Calculations on the bond-breaking step CH3OH* → CH2OH* + H* on iodine-precovered molybdenum (321), 6.3 I nm⁻² (1.11 nm² cell) with rev-vdW-DF2 (remark: not checked against measurements) yield a ΔE_rxn (species adsorbed separately) of -0.01 eV.